Simulation summary

Within PBEsol Born charges, the cell's unreacted Ge-H bonds (9, held in place) around the step SiH2Cl2(g) → SiHCl2* + H* (at two bonded surface atoms (bare Ge and bare Ge)) on Ge(110) covered with hydrogen except at the reacting site (1.4 nm² per periodic cell) (remark: not checked against measurements; the product may have lower forms; rough, from few k-points) is found to have a total IR absorption intensity of these bonds' stretches in the step's product state (E-field along the surface normal) of 101 km/mol.

Within PBEsol Born charges, the cell's unreacted Si-H bonds (8, held in place) around the step SiH3* → SiH* + H2(g) (at two bonded surface atoms (Ge-SiH3 and Ge-H)) on Si(110) covered with hydrogen except at the reacting site (1.3 nm² per periodic cell) (remark: not checked against measurements; rough, from few k-points) is found to have a sum of the infrared intensities of their stretching vibrations before the step, for light polarized along the surface normal of 50 km/mol.

The cell's unreacted Si-H bonds (3, held in place) around the step Si-H* + SiMe3(NMe2) → Si-SiMe3* + HNMe2 on Si0.5Ge0.5(100)-(2×1), with one H on each dimer atom (1.2 nm² cell) was studied in PBEsol Born charges (remark: not checked against measurements; one random arrangement of the alloy; the product may have lower forms; rough, from few k-points), where its total IR absorption intensity of these bonds' stretches in the step's product state (E-field along the surface normal) equals 30 km/mol.

Within PBEsol Born charges, the cell's unreacted N-H bonds (23, held in place) around the step N-H* + SiMe3Cl → N-SiMe3* + HCl on β-Si3N4(0001) with 6.0 NH2/nm² and 6.0 NH/nm² (1.5 nm² per periodic cell) (remark: not checked against measurements; the product may have lower forms; rough, from few k-points) is found to have a total IR absorption intensity of these bonds' stretches in the step's product state (E-field along the surface normal) of 223 km/mol.